Simulation summary

| Compound | Symmetry | System | Functional | Remark | Result |
|---|---|---|---|---|---|
| Co9Se8 | I4/mmm | V_Se⁰ (4-fold site), 34-atom cell | rev-vdW-DF2 | - | density of states within about 0.4 eV of the Fermi energy 0.766 states/eV per atom; DOS spin polarization near E_F -15.04 %; net spin magnetisation per cell 4.477 μB; largest local spin magnetic moment μ_spin 1.303 μB |
| TiNb2As | P1 | V_Nb⁰ (14-fold site), 32-atom cell | PBEsol | doubtful: it relaxed to a cell whose proportions differ from the given one's by over 8% | density of states within about 0.4 eV of the Fermi energy 0.873 states/eV per atom |
| Zr3Cu4Si4 | C2/m | W_Zr (12-fold site), 1 in 9 | WC | - | density of states within about 0.4 eV of the Fermi energy 0.430 states/eV per atom |
| HfZr4Nb2N7 | Cm | V_N⁰ (site 4 of 7), 42-atom cell | r2SCAN | - | density of states within about 0.4 eV of the Fermi energy 0.328 states/eV per atom |
| YSc2N3 | P-3m1 | Hf_Sc, 1 in 8 | BLYP | - | density of states within about 0.4 eV of the Fermi energy 0.095 states/eV per atom |
| CoAl2 | Fm-3m | - | SCAN | - | density of states within about 0.4 eV of the Fermi energy 0.565 states/eV per atom |
| Mn3Fe2Si3 | P63/mcm | Bi substituting for Si, 8.33% Bi | r2SCAN | - | density of states within about 0.4 eV of the Fermi energy 0.486 states/eV per atom; DOS spin polarization near E_F -34.69 %; net spin magnetisation per cell 52.98 μB; largest local spin magnetic moment μ_spin 3.492 μB |
| Y2AuCuSi2 | P-6m2 | - | HSE06 | - | density of states within about 0.4 eV of the Fermi energy 0.309 states/eV per atom |
| TaNbW2C3 | R3m | Si_C (site 3 of 3), 1 in 12 | SOGGA | - | density of states within about 0.4 eV of the Fermi energy 0.442 states/eV per atom |
| MgNbGa2 | P4/mmm | Al_Mg, 1 in 8 | r2SCAN+rVV10 | - | density of states within about 0.4 eV of the Fermi energy 0.482 states/eV per atom |
| Y2Ir3NiAl4 | P-4m2 | Ni_Y⁰, 30-atom cell | LDA | - | density of states within about 0.4 eV of the Fermi energy 0.536 states/eV per atom |
| CuNi5Te8 | I-4m2 | Zn substituting for Ni (4-fold site), 1 in 10 | r2SCAN+SOC | - | density of states within about 0.4 eV of the Fermi energy 0.608 states/eV per atom |
| ScHfN2 | R-3m | - | OFR2 | - | density of states within about 0.4 eV of the Fermi energy 0.214 states/eV per atom |
| NbW | P4/nmm | Nb_W⁰, 32-atom cell | PBEsol | - | density of states within about 0.4 eV of the Fermi energy 0.681 states/eV per atom |
| ordered Sn3SbTe0.5Se1.5 | P-1 | Sb_i⁰, 36-atom cell | PBEsol | - | density of states within about 0.4 eV of the Fermi energy 0.353 states/eV per atom |
| ZrNb2WN4 | P3m1 | Mo substituting for Nb (site 1 of 2), 1 in 8 | PBEsol | - | density of states within about 0.4 eV of the Fermi energy 0.320 states/eV per atom |